DFT results

compound, symmetry, theory, remark, 42 component of the linear electro-optic tensor r [pm/V], 33 component of the linear electro-optic tensor r [pm/V], 13 component of the linear electro-optic tensor r [pm/V], 51 component of the linear electro-optic tensor r [pm/V], 23 component of the linear electro-optic tensor r [pm/V]
Ba5Ga6O14, Cmc21, DFT-r2SCAN, signs depend on the cell's orientation, 0.48, -0.41, -0.36, -0.36, -0.05